compound	symmetry	case	method	remark	result
TiHfSrBaO$_6$	Pmm2	-	GGA-PBEsol	-	density 6.865 g/cm³; mean distance to the nearest neighbour 2.104 Å; lattice constant a 5.672 Å; lattice constant b 5.677 Å; lattice constant c 4.111 Å; mean distance from Ti to its 6 nearest neighbours 1.991 Å
ordered Ge$_{0.25}$Si$_{0.75}$C	P3m1	-	PBEsol0	-	calculated widest gap near the Fermi level 3.559 eV; calculated gap between filled and empty levels 3.559 eV
GaAg$_2$Li(110) surface	Fm$\bar{3}$m	slab thickness = 4.5 Å	GGA-PBEsol	doubtful: it includes the strain energy of another functional's geometry	surface energy 0.88 J/m2
Al$_4$P$_2$AsSb(11$\bar{2}$0) surface	R3m	slab thickness = 10.1 Å	HSE	-	ionization potential 5.38 eV